1. BGa2N8P3 in R3: first-order quasi-harmonic phonons in HSE06 (with r²SCAN's k-mesh correction) highest linear CTE in any direction at 300 K from HSE06 2.6 ppm/°C, magnitude of the HSE06 coefficient of thermal expansion along the axis of greatest expansion or contraction at 300 K 2.6 ppm/°C
2. Al2LiPS2 in I-4m2: first-order quasi-harmonic phonons in HSE06 (with r²SCAN's k-mesh correction) highest linear CTE in any direction at 300 K from HSE06 14.2 ppm/°C